First-principles data

compound; space group; system; functional; remark; substitution energy [eV]
N3 W1 Y1; Pm, monoclinic; substitutional silicon impurity at the nitrogen site (site 2 of 3), 1-in-21 replacement; r²SCAN+D3(BJ); doubtful: it includes the strain energy of another functional's geometry; 3.1
Au4Cu; I4/mmm; In substituting for Au (next to 8 Au and 4 Cu), 1 in 20; vdW-DF3-opt1; doubtful: it includes the strain energy of another functional's geometry; -0.3
Ni1 Rh1 Ru1 Ta1; Pmmm, orthorhombic; substitutional platinum impurity at the ruthenium site, 1-in-8 replacement; MACE-MPA-0 (machine-learned potential); -; -1.0
pyrite-type palladium pernitride; -; substitutional sulfur impurity at the nitrogen site, 1-in-32 replacement; MACE-MPA-0 (machine-learned potential); -; -0.1
Au6 Pd5; C2/m, monoclinic; substitutional cadmium impurity at the palladium site (next to 6 Au and 6 Pd), 1-in-15 replacement; PET-OMAD-S (machine-learned potential); -; -0.8
Mg2 Mo1 O6 W1; R3, rhombohedral; substitutional antimony impurity at the magnesium site (site 1 of 2), 1-in-8 replacement; DFT-PBEsol; -; 5.2
V4SiSb2; C2/c; Ga substituting for Si, 1 in 4; vdW-DF2; doubtful: it includes the strain energy of another functional's geometry; 1.1
Ca1 Cr1 Mn1 P2; I-4m2, tetragonal; substitutional strontium impurity at the calcium site, 1-in-5 replacement; AM05; doubtful: it includes the strain energy of another functional's geometry; 0.4
HfTiGe2O8; Pm; S substituting for O (site 7 of 8), 1 in 32; mBEEF; doubtful: it includes the strain energy of another functional's geometry; 3.1
BeZn4Se3Te2; Imm2; Ga substituting for Zn (site 2 of 4), 1 in 12; DFT-HSE06; -; 1.7
Al2 In5 P7; P1, triclinic; substitutional cadmium impurity at the indium site (site 3 of 5), 1-in-10 replacement; DFT (LDA); doubtful: it includes the strain energy of another functional's geometry; 1.0
P1 Te1 Y2; R3m, rhombohedral; substitutional zirconium impurity at the yttrium site (3-fold site), 1-in-14 replacement; PET-MAD-S 1.6 (machine-learned potential); -; 1.1
Ge8SiC; Imm2; As substituting for Si, 1 in 5; r²SCAN+rVV10; doubtful: it includes the strain energy of another functional's geometry; 0.3
lithium niobite (LiNbO2); -; substitutional calcium impurity at the lithium site, 1-in-8 replacement; DFT-HSE06; doubtful: it includes the strain energy of another functional's geometry; 2.1
Au2 Sn1 U1; R-3m, rhombohedral; substitutional gallium impurity at the tin site, 1-in-8 replacement; DFT-r2SCAN; doubtful: it includes the strain energy of another functional's geometry; -1.7
ordered Sn0.375Ge0.375Si0.25; Pm, monoclinic; substitutional arsenic impurity at the tin site (next to 2 Ge, 1 Si and 1 Sn), 1-in-12 replacement; MACE-MPA-0 (machine-learned potential); -; -0.1